First-principles data

r2SCAN+rVV10 gives the (001) face of tetragonal CaB2C2 in I4/mcm (differently terminated) (remark: may be polar) a surface formation energy of 2.05 J/m^2. r²SCAN gives the (110) face of tetragonal Sc3CO2 in I4/mmm a surface formation energy of 1.14 J/m^2.